Calculations on NbW$_{3}$S$_{7}$Se (P3m1, No. 156) with rev-vdW-DF2 yield a unit-cell parameter a of 3.219 Å, a cell length c of 24.84 Å, a calculated density of 7.061 g cm⁻³, a mean distance to the closest neighbouring atom of 2.441 Å, a minimum first-shell distance around Nb of 2.439 Å and a longest Nb–X distance (X = first-shell neighbor) of 2.579 Å.
Calculations on Ga$_{3}$AlSe$_{2}$S$_{2}$ (P3m1, No. 156) (uniaxial [1$\bar{1}$00] strain of +2.4%) with HSE06+D3 yield a unit-cell parameter a of 3.727 Å, a cell length c of 16.14 Å, a calculated density of 3.976 g cm⁻³, a mean distance to the closest neighbouring atom of 2.392 Å, a minimum first-shell distance around Al of 2.335 Å and a longest Al–X distance (X = first-shell neighbor) of 2.497 Å.
Calculations on Ca2MnS3 (C2/m) (at 6 GPa) with GGA-PBEsol yield a unit-cell parameter a of 6.550 Å, a b of 3.762 Å, a cell length c of 9.108 Å, a calculated density of 3.422 g cm⁻³, a mean distance to the closest neighbouring atom of 2.622 Å and a minimum first-shell distance around Ca of 2.714 Å.
Calculations on BaCu2P2 (P4/nmm) (-1.5% biaxial strain in the (001) plane) with r²SCAN yield a unit-cell parameter a of 4.235 Å, a cell length c of 10.04 Å, a calculated density of 6.021 g cm⁻³, a mean distance to the closest neighbouring atom of 2.586 Å, a minimum first-shell distance around Cu of 2.384 Å and a longest Cu–X distance (X = first-shell neighbor) of 2.671 Å.
Calculations on Ta$_{3}$Ru (P4/mmm, No. 123) (biaxially strained by +1.5% in the (001) plane) with r²SCAN yield a unit-cell parameter a of 3.252 Å, a cell length c of 6.480 Å, a calculated density of 15.60 g cm⁻³, a mean distance to the closest neighbouring atom of 2.801 Å, a minimum first-shell distance around Ta of 2.788 Å and a longest Ta–X distance (X = first-shell neighbor) of 3.327 Å.
With r²SCAN, we obtain for HfWMn$_{4}$ (F$\bar{4}$3m, No. 216) (uniaxial [111] strain of +3%) a unit-cell parameter a of 6.790 Å, a calculated density of 12.37 g cm⁻³, a mean distance to the closest neighbouring atom of 2.511 Å, a minimum first-shell distance around Hf of 2.774 Å, a longest Hf–X distance (X = first-shell neighbor) of 2.980 Å and an average strain perpendicular to the loading direction of -0.942 %.
With GGA-PBEsol, we obtain for Co3Zn2B2 (Cmmm) (spins ferromagnetic) a unit-cell parameter a of 2.952 Å, a b of 16.75 Å, a cell length c of 2.708 Å, a calculated density of 8.165 g cm⁻³ and a mean distance to the closest neighbouring atom of 2.097 Å.
With r²SCAN+rVV10, we obtain for PbS$_{3}$ (P2$_{1}$/m, No. 11) a unit-cell parameter a of 5.626 Å, a b of 4.012 Å, a cell length c of 9.355 Å, a calculated density of 4.947 g cm⁻³, a mean distance to the closest neighbouring atom of 2.288 Å and a lattice angle β of the conventional cell of 105.3 °.